Computed values

## RhSi$_2$ (Fm-3m)
r²SCAN results
formation energy: -0.50 eV per atom

## Ca$_2$Ir$_3$O$_8$ (R-3m), spin polarization neglected
r²SCAN results
formation energy: -1.62 eV per atom

## SrMg$_2$N$_2$ (P-3m1)
HSE06 results
formation energy: -0.71 eV per atom

## SmLiSe2 (No. 166)
r²SCAN results
formation energy: -1.94 eV per atom